Formula, Symmetry, System, Functional, Remark, Result
Sc3Ti5N8, No. 166, -, r2SCAN, -, mean atomic volume 10 A^3/atom
Fe3Pd4, No. 12, -, r2SCAN, -, mean atomic volume 14 A^3/atom
Li2CdGeS4, Pmn21, -, r2SCAN, -, magnetic moment per atom 0.0 μ_B/atom
AgCdInS3, No. 122, -, G0W0 from r2SCAN, -, "calculated E_g,dir − E_g (G0W0, no excitonic effects) 0.00 eV"
Sn3S, No. 25, -, r2SCAN+rVV10, -, density 6.08 g/cm3; energy relative to competing phases 107 meV per atom; cohesive energy 3.52 eV atom⁻¹; D(E_F) 0.34 per eV per atom
LiNbN2, No. 62, -, r2SCAN+rVV10, -, enthalpy of formation -1.2 eV atom⁻¹
BaCa26O27, No. 225, -, r2SCAN0, -, enthalpy of formation -3.2 eV atom⁻¹
ScNi5, No. 191, (10-11) face, r2SCAN, -, specific surface energy 2.2 J/m2
Ta4CN, No. 12, (40-1) face, r2SCAN, -, specific surface energy 3.0 J/m2
Hf3Nb2Al3, No. 193, -, PBEsol, -, mean formation energy of a set of vacancies 2.76 eV
Bi3AsSe3, No. 11, -, r2SCAN, -, enthalpy of formation -0.3 eV atom⁻¹
Pd2Cu5, No. 15, -, r2SCAN+rVV10, -, shear modulus 51 GPa; modulus of elasticity 139 GPa
TiV3C, No. 62, -, r2SCAN, -, "γ (most stable face and termination, C-rich limit) 2.39 J/m2; work function Φ for the most stable facet and termination at the C-rich limit 3.71 eV"
LiCaAsO4, No. 63, -, HSE06, -, calculated E_g^dir 5.60 eV
Ba8Sr7ZrO4(O2)14, No. 1, -, r2SCAN, -, maximum local moment m_max 0.65 Bohr magnetons; magnetization 0.00 T; energy by which FM order is favored over the best competing order -10 meV per magnetic atom
Ca7Hg(O2)8, No. 1, -, r2SCAN0, -, magnetic moment per atom 0.0 μ_B/atom
ordered Mg0.75Cd0.25Se, No. 12, -, r2SCAN+rVV10, -, density 4.97 g/cm3; cohesive energy 3.46 eV atom⁻¹
CaInO2Cl, No. 12, -, DD-r2SCANH with spin-orbit coupling, -, offset of the lowest direct gap above the band gap computed with DD-r²SCANH 0.29 eV
TiPtZn2, No. 63, -, r2SCAN, -, shear modulus 37 GPa; modulus of elasticity 103 GPa
BaCu2Te2, Pnma, -, a search for surface states (r2SCAN+rVV10), may differ on a face or cut of like energy, calculated extent of unoccupied surface states into the band gap 0.00 eV; calculated in-gap extent of occupied surface states above the bulk VBM 0.00 eV; calculated total extent of surface states into the band gap 0.00 eV
Fe4Ni3, No. 2, (221) face, r2SCAN, -, E_vac − E_F 4.9 eV
Hf2BBi, No. 194, -, PBEsol, -, compression modulus 120 GPa
SrSnO2, Pmmn, -, r2SCAN+rVV10, -, separation between the STH level and the top of the valence band 0.45 eV; E_ST(h⁺) 0.096 eV
Zr5RuSb3, No. 193, -, PBEsol, -, enthalpy of formation -0.7 eV atom⁻¹